Simulation summary

| compound | case | method | remark | (+1/0) charge transition level above the VBM of In0.5Ga0.5As [eV] |
|---|---|---|---|---|
| interstitial H near the interface of Al2O3 on As-terminated In0.5Ga0.5As(001) | 0.3 Å into the amorphous Al2O3 from interface 2, the lower As-terminated (001) face of In0.5Ga0.5As against Al2O3, bonded to 1 O at charge +1, bonded to 2 Al at charge -1 | HISS | one site in one model; one charge is only metastable; includes a wider rearrangement of the stack; the H stays a proton, with its electrons on the stack's own atoms; the same calculation in HSE06 missed its lab check | 1.03 |